optB88-vdW run on orthorhombic K₂Mg₃GeP₄ in C222 (remark: doubtful: it includes the strain energy of another functional's geometry) finished: formation energy = -0.60 eV per atom